Computed values

Calculations on the reaction AlH3(N(CH3)3)* → AlH3* + N(CH3)3* on Al-terminated θ-CuAl2(001) precovered with 1.1 iPr-amd per nm² (1.83 nm² cell, iPr-amd: N,N'-diisopropylacetamidinate) with r²SCAN+rVV10//rev-vdW-DF2 (remark: the same calculation in rev-vdW-DF2 missed its lab check on clean surfaces' barriers; the clean surface's cell may differ in width) yield an energy of the transition state less that on the clean surface, both relative to the gas of 0.19 eV.
With PBEsol ΔSCF on r²SCAN+rVV10 geometries, we obtain for an N atom (in C5H9N2, which has no bond to the surface; bonded to 3 C; one of 2 alike) of reacted 1,3-dimethylimidazol-2-ylidene (turned into C5H9N2 (with H from the slab, with no bond to the surface)) on hydroxylated (001) surface of anatase TiO₂ with 4.7 terminal OH groups per nm² (adsorbate coverage of 0.78 per nm²) (remark: not checked against measurements; the real surface's full reconstruction is left out; other products may be lower) a core-level N 1s binding-energy shift (relative to N bonded to 3 C in gaseous IMe) of 1.90 eV.
With HSE06 on r²SCAN+rVV10 geometries, we obtain for polar orthorhombic (Pca21) HfO2 with Y on 12.5% of the cation sites and compensating vacancies on 3.12% of the O sites ((001) film at +2% biaxial strain, one quasi-random Hf28Y4O62 cell, uniform polarization reversal with oxygen crossing the cation planes, through Pbcm) a calculated band gap (at the transition state) of 4.8 eV.
With HSE06 on r²SCAN geometries, we obtain for a Ga atom (neighbours O at 1.89, 1.92, 2.09 and 2.09 Å; nearest metal Ga at 3.05 Å; 1.76 Å from the defect) with the most spin in its sphere at an O vacancy with one H 2.5 Å away (charge 0; as H on metal; the missing O was bonded to 3 Ga; the metals nearest to the vacant site are Ga at 1.8 Å, Ga at 1.8 Å, Ga at 2.5 Å, Ga at 3.1 Å and Ga at 3.4 Å) in amorphous Ga2O3 (remark: a learned potential made the glass; this form is never the stable one in HSE06) a net s spin on the atom (in its PAW sphere) of 0.141 electrons, a net p spin on the atom (in its PAW sphere) of 0.096 electrons and a net d spin on the atom (in its PAW sphere) of 0.007 electrons.